Calculated properties

## La2ZnO4 (Pnma)
the study of doping limits (r2SCAN, against HSE06's band edges) results
n-type doping limit below the conduction band minimum: 0.919 eV
p-type doping limit above the VBM: 1.10 eV

## Bi3LiS5 (C2/m)
the study of doping limits (r2SCAN+rVV10, against HSE06's band edges) results
n-type doping limit below the conduction band minimum: 0.41 eV
p-type doping limit above the VBM: 0.78 eV
larger of the doping-limit offsets EC − E_lim(n) and E_lim(p) − EV: 0.78 eV

## Mg2Te3Zn (Cc)
the study of doping limits (r2SCAN+rVV10, against HSE06's band edges) results
n-type doping limit below the conduction band minimum: 0.46 eV
p-type doping limit above the VBM: 0.06 eV
larger of the doping-limit offsets EC − E_lim(n) and E_lim(p) − EV: 0.46 eV

## α-CdIn2Se4
the study of doping limits (r2SCAN+rVV10, against HSE06's band edges) results
n-type doping limit below the conduction band minimum: -0.35 eV
p-type doping limit above the VBM: 0.95 eV
lower of the two doping limits, each measured into the gap from its band edge: -0.35 eV

## As2Sn2Te5 (P-3m1)
the study of doping limits (r2SCAN+rVV10, against HSE06's band edges) results
n-type doping limit below the conduction band minimum: 0.58 eV
p-type doping limit above the VBM: -0.30 eV
lower of the two doping limits, each measured into the gap from its band edge: -0.30 eV

## InKTe2 (I4/mcm)
the study of doping limits (r2SCAN+rVV10, against HSE06's band edges) results
n-type doping limit below the conduction band minimum: -0.399 eV

## O7Ta2Th (C2/m)
the study of doping limits (r2SCAN, against HSE06's band edges) results
n-type doping limit below the conduction band minimum: -0.49 eV
p-type doping limit above the VBM: 1.72 eV

## LiO3V (R-3)
the study of doping limits (r2SCAN, against HSE06's band edges) results
n-type doping limit below the conduction band minimum: 0.78 eV
p-type doping limit above the VBM: 2.18 eV

## CuAlSeS (Cc)
the study of doping limits (r2SCAN, against HSE06's band edges) results
n-type doping limit below the conduction band minimum: 1.30 eV
p-type doping limit above the VBM: -0.19 eV
lower of the two doping limits, each measured into the gap from its band edge: -0.19 eV

## GeSb4S7 (P-3m1)
the study of doping limits (r2SCAN+rVV10, against HSE06's band edges) results
n-type doping limit below the conduction band minimum: 0.65 eV
p-type doping limit above the VBM: 0.68 eV

## skutterudite CoSb3
the study of doping limits (r2SCAN, against HSE06's band edges) results
n-type doping limit below the conduction band minimum: -0.663 eV
p-type doping limit above the VBM: -0.68 eV

## SrAs3 (C2/m)
the study of doping limits (r2SCAN, against HSE06's band edges) results
n-type doping limit below the conduction band minimum: -0.38 eV
p-type doping limit above the VBM: -0.51 eV

## ordered InAs0.75P0.25 (P-43m)
the study of doping limits (r2SCAN+rVV10, against HSE06's band edges) results
n-type doping limit below the conduction band minimum: -1.13 eV
p-type doping limit above the VBM: -0.54 eV

## PrZnAsO (P4/nmm)
the study of doping limits (r2SCAN+rVV10, against HSE06's band edges) results
n-type doping limit below the conduction band minimum: 0.39 eV
p-type doping limit above the VBM: -0.76 eV

## ordered Hf0.25Ti0.75O2 (P-1)
the study of doping limits (r2SCAN, against HSE06's band edges) results
n-type doping limit below the conduction band minimum: -0.36 eV

## ordered CdSiSb0.5As1.5 (C2)
the study of doping limits (r2SCAN+rVV10, against HSE06's band edges) results
n-type doping limit below the conduction band minimum: 0.00 eV
p-type doping limit above the VBM: -0.31 eV
lower of the two doping limits, each measured into the gap from its band edge: -0.31 eV

## high-temperature GeSe2
the study of doping limits (r2SCAN+rVV10, against HSE06's band edges) results
n-type doping limit below the conduction band minimum: -0.10 eV
p-type doping limit above the VBM: 0.01 eV
larger of the doping-limit offsets EC − E_lim(n) and E_lim(p) − EV: 0.01 eV

## Cu3S2TaTe2 (Cmm2)
the study of doping limits (r2SCAN, against HSE06's band edges) results
n-type doping limit below the conduction band minimum: 0.53 eV
p-type doping limit above the VBM: -0.20 eV
larger of the doping-limit offsets EC − E_lim(n) and E_lim(p) − EV: 0.53 eV

## InO3Y (P63cm)
the study of doping limits (r2SCAN, against HSE06's band edges) results
n-type doping limit below the conduction band minimum: -0.87 eV
p-type doping limit above the VBM: 0.94 eV

## Al2S6Zn3 (R3)
the study of doping limits (r2SCAN, against HSE06's band edges) results
n-type doping limit below the conduction band minimum: 1.037 eV
p-type doping limit above the VBM: 0.99 eV

## BeCd4Te5 (I-4)
the study of doping limits (r2SCAN+rVV10, against HSE06's band edges) results
n-type doping limit below the conduction band minimum: 0.21 eV
p-type doping limit above the VBM: -0.43 eV
lower of the two doping limits, each measured into the gap from its band edge: -0.43 eV

## Ba2PBr (R-3m)
the study of doping limits (r2SCAN+rVV10, against HSE06's band edges) results
n-type doping limit below the conduction band minimum: -0.799 eV
p-type doping limit above the VBM: 0.74 eV

## cubic BN
the study of doping limits (r2SCAN, against HSE06's band edges) results
n-type doping limit below the conduction band minimum: 0.08 eV
p-type doping limit above the VBM: -0.36 eV

## ScSiTe3 (P-31m)
the study of doping limits (r2SCAN+rVV10, against HSE06's band edges) results
n-type doping limit below the conduction band minimum: -0.47 eV
p-type doping limit above the VBM: 0.03 eV

## Cs2Te3 (Cmc21)
the study of doping limits (r2SCAN, against HSE06's band edges) results
n-type doping limit below the conduction band minimum: -0.35 eV

## BaSr5O6 (C2/m)
the study of doping limits (r2SCAN, against HSE06's band edges) results
n-type doping limit below the conduction band minimum: -0.09 eV
p-type doping limit above the VBM: 0.23 eV

## In2AsP (P-4m2)
the study of doping limits (r2SCAN, against HSE06's band edges) results
n-type doping limit below the conduction band minimum: -1.15 eV
p-type doping limit above the VBM: -0.50 eV
larger of the doping-limit offsets EC − E_lim(n) and E_lim(p) − EV: -0.50 eV

## Ag2ZnSiO4 (Pc)
the study of doping limits (r2SCAN+rVV10, against HSE06's band edges) results
n-type doping limit below the conduction band minimum: 0.09 eV
p-type doping limit above the VBM: 0.80 eV
lower of the two doping limits, each measured into the gap from its band edge: 0.09 eV

## CuInS4Sn (Imma)
the study of doping limits (r2SCAN, against HSE06's band edges) results
n-type doping limit below the conduction band minimum: -0.23 eV
p-type doping limit above the VBM: 0.67 eV

## HgIn2O4 (Fd-3m)
the study of doping limits (r2SCAN, against HSE06's band edges) results
n-type doping limit below the conduction band minimum: -1.50 eV
p-type doping limit above the VBM: 1.93 eV

## Sr2MgGe2O7 (P-421m)
the study of doping limits (r2SCAN, against HSE06's band edges) results
n-type doping limit below the conduction band minimum: 0.35 eV
p-type doping limit above the VBM: 2.03 eV
lower of the two doping limits, each measured into the gap from its band edge: 0.35 eV

## defect chalcopyrite CdGa2Se4 (I-4)
the study of doping limits (r2SCAN+rVV10, against HSE06's band edges) results
n-type doping limit below the conduction band minimum: 0.22 eV
p-type doping limit above the VBM: 0.61 eV
lower of the two doping limits, each measured into the gap from its band edge: 0.22 eV